Calculations on the reaction [C8H11O2Si]* + Mo(CO)6 → [C8H11O2Si]Mo(CO)5* + CO at a full inhibitor layer of trimethoxy(phenyl)silane (bound by SiPh(OMe)3 + H* → SiC8H11O2* + CH4O; 2.1 per nm²) on a-SiO2 with a surface OH coverage of 4.1 per nm² (in-plane cell area 1.45 nm²) with r2SCAN+rVV10 (remark: one patch of a glass that a learned potential made; the slab has a lower form) yield a reacting Mo-O distance at the transition state of 2.92 Å and a reacting Mo-C distance at the transition state of 2.85 Å.
Calculations on the reaction [C5HF6O2]* + Mo(CO)6 → [C5HF6O2]Mo(CO)5* + CO at a full inhibitor layer of hexafluoroacetylacetone (enol) (bound by Hhfac + NH2* → C5HO2F6* + NH3; 1.7 per nm²) on amorphous Si3N4 with surface densities of 4.3 NH2 and 4.3 NH per nm² (in-plane cell area 1.16 nm²) with r2SCAN+rVV10 (remark: one patch of a glass that a learned potential made; the slab has a lower form) yield a reacting Mo-O distance at the transition state of 2.72 Å and a reacting Mo-C distance at the transition state of 2.84 Å.